Q: What does hybrid DFT (HSE06) give for LiAgCd$_{2}$Ga$_{2}$S$_{6}$ (Pc, monoclinic)?
A: The cell volume per atom is 22.5 Å³ per atom.

Q: What does r2SCAN+rVV10 give for ZnGa$_{6}$SnAs$_{8}$ (F$\bar{4}$3m, cubic)?
A: The Wulff-shape surface energy Σγ_hkl A$_{hkl}$/ΣA_hkl is 0.83 J/m^2, the percentage area of the main crystallographic form in the equilibrium habit is 96 %, the particle flatness (Wulff model) is 1, the elongation of the equilibrium morphology is 1, the sphericity Ψ of the equilibrium particle shape is 0.92 and the ΔE$_{f}$ (5 nm particle) is -0.219 eV atom⁻¹.